- MgIrCu2 in P4/mmm, neutral O interstitial, 32-atom cell: MS1 mean density of states in a window of roughly ±0.4 eV centred on EF 0.462 states/eV per atom
- TiMnF6 in Fm-3m: LDA largest atomic spin magnetic moment 4.515 μB
- hexagonal-diamond Ge in P63/mmc, Pb on a lattice site, 1 in 48: LDA (remark: doubtful: it includes the strain energy of another functional's geometry) substitution energy 0.90 eV
- CuK2BrCl6 in I4/mmm: PBEsol electron effective mass m* 0.23 m0
- TaHfS2Te2 in P3m1, neutral Hf antisite on the Ta site, 24-atom cell: r2SCAN+D3(BJ) mean outward relaxation of the nearest neighbours around the defect 0.040 Å, greatest distance moved by any host atom 0.068 Å
- Ga7PAs2Sb4 in Imm2, neutral P antisite on the As site (site 1 of 2), 28-atom cell, from the pure elements: SevenNet-l3i5 (machine-learned potential) formation enthalpy -0.06 eV
- ilmenite-type SnCaO3, Ca-site Cu, 1 in 8: WC (remark: doubtful: it includes the strain energy of another functional's geometry) substitution energy 6.85 eV
- ZnCaBaS3 in Cmcm, neutral Ca vacancy defect, 36-atom cell: HSE06 (remark: doubtful) net μ_spin per cell 2 μB
- Fe5Ge(11-20) surface in P-3m1, 6.0 Å film: SOGGA workfunction 4.87 eV
- In2CuLiS4 in I-4, neutral Li vacancy defect, 40-atom cell, from the pure elements: SevenNet-0+D3(BJ) (machine-learned potential) formation enthalpy 2.57 eV
- NaGaAs in C2/m, neutral Na vacancy, 36-atom cell: PBEsol (remark: doubtful) net μ_spin per cell 0.369 μB, largest atomic spin magnetic moment 0.016 μB
- Bi2Sn2Cu3Au in P3m1: PBEsol mean density of states in a window of roughly ±0.2 eV centred on EF 0.416 states/eV per atom, Voigt–Reuss–Hill shear modulus 28.87 GPa, Hill-averaged Young's modulus 78.06 GPa, elastic tensor component C11 117.0 GPa, elastic tensor component C12 78.75 GPa, elastic tensor component C13 63.88 GPa
- MnFe4 in Fmmm, (010) surface, 7.8 Å film: r²SCAN (remark: doubtful) mean density of states in a window of roughly ±0.2 eV centred on EF 0.873 states/eV per atom, DOS spin polarization near EF -42.62 %, largest atomic spin magnetic moment 3.040 μB
- VIr8 in I4/mmm, (110) surface, 11.4 Å film: HSEsol workfunction 5.44 eV
- PtLa2As(010) surface in Cmcm, 11.8 Å film: r²SCAN mean density of states in a window of roughly ±0.2 eV centred on EF 0.555 states/eV per atom
- ScFe4P2 in P42/mnm, (001) surface, 8.8 Å film: HSE06 total magnetic moment per atom 1.54 μB/atom